First-principles data

| compound | method | remark | result |
|---|---|---|---|
| ZnSnAs₂(100)/InAs(100) heterostructure, lattice match 3 | r2SCAN+rVV10 | not checked against measurements | VBO (film relative to the substrate) 0.17 eV |
| R-3 Ba2BiSbO6(01-12) on Fm-3m PbS(100) | r2SCAN+rVV10 with HSE06 band edges | - | VBO (film relative to the substrate) -1.17 eV; CBO (film relative to the substrate) 1.12 eV |
| BaSrTi₂O₆(110) [perovskite (100)]/cubic C(100) heterostructure | r2SCAN+rVV10 with HSE06 band edges | - | VBO (film relative to the substrate) -1.95 eV; CBO (film relative to the substrate) -3.95 eV |
| SrO(100)/AlN(112̄0) heterostructure | r2SCAN+rVV10 with HSE06 band edges | - | VBO (film relative to the substrate) -2.30 eV; CBO (film relative to the substrate) -3.17 eV |